According to r²SCAN+rVV10 with HSE06 band edges, Fm-3m LuS(100) on Fm-3m NaCl(100) (remark: this method failed a lab check: a barrier's change between two metals on one substrate) has an E$_{c}$ − E$_{F}$ at the interface of 0.128 eV and an E$_{F}$ − E$_{v}$ at the interface of 6.56 eV.